Computed values

Compound, Symmetry, System, Theory, Remark, Surface energy [J/m²]
Cu2HfIn(110) slab, Fm-3m, slab thickness = 8.9 Å, PET-OMAD-S (machine-learned potential), -, 1.43
YCrO3 (yttrium chromite), Pnma, "(001) facet, slab thickness = 10.4 Å", DFT-PBEsol, not the ground state, 1.65